DFT results

| Formula | Space group | Functional | Film's extinction coefficient k at 365 nm | Film's refractive index n at 365 nm |
|---|---|---|---|---|
| ScNbGe | P4/nmm | r2SCAN, with independent particles | 3.04 | 2.37 |